{"formula": "Cl(ads) on Mo(110)", "xc": "rev-vdW-DF2", "adsorption-induced change in zero-point energy [eV]": 0.03, "q_Bader(ads) [e]": -0.60, "Δφ on adsorption at 1.12 nm² per adsorbate [eV]": -0.06, "top harmonic vibrational frequency of the adsorbed species [cm⁻¹]": 243}
{"formula": "CH3CH2OH/Ru(0001)", "xc": "rev-vdW-DF2", "adsorption-induced change in zero-point energy [eV]": 0.02, "q_Bader(ads) [e]": 0.02, "Δφ on adsorption at 1.02 nm² per adsorbate [eV]": -0.88, "top harmonic vibrational frequency of the adsorbed species [cm⁻¹]": 3494}
{"formula": "CH3NC(CH3)NCH2(ads) on NiSi(111) with Ni/Si termination", "xc": "rev-vdW-DF2", "adsorption-induced change in zero-point energy [eV]": 0.1, "q_Bader(ads) [e]": -1.49, "Δφ on adsorption at 1.16 nm² per adsorbate [eV]": -1.22, "top harmonic vibrational frequency of the adsorbed species [cm⁻¹]": 3070}
{"formula": "SiI2 on the Si-terminated C49-TiSi2(021) surface (a < c < b)", "xc": "rev-vdW-DF2", "remark": "an adsorbate has partly split; some starts fell apart, so it may be short-lived", "adsorption-induced change in zero-point energy [eV]": 0.03, "q_Bader(ads) [e]": -0.41, "Δφ on adsorption at 1.36 nm² per adsorbate [eV]": -0.24, "top harmonic vibrational frequency of the adsorbed species [cm⁻¹]": 401}
{"formula": "atomic F adsorbed on Mo/Si-terminated tetragonal MoSi2(110)", "xc": "rev-vdW-DF2", "adsorption-induced change in zero-point energy [eV]": 0.05, "q_Bader(ads) [e]": -0.65, "Δφ on adsorption at 1.25 nm² per adsorbate [eV]": 0.33, "top harmonic vibrational frequency of the adsorbed species [cm⁻¹]": 504}
{"formula": "CH4 adsorbed on Rh(111)", "xc": "rev-vdW-DF2", "adsorption-induced change in zero-point energy [eV]": 0.01, "q_Bader(ads) [e]": -0.01, "Δφ on adsorption at 1.01 nm² per adsorbate [eV]": -0.16, "top harmonic vibrational frequency of the adsorbed species [cm⁻¹]": 3055}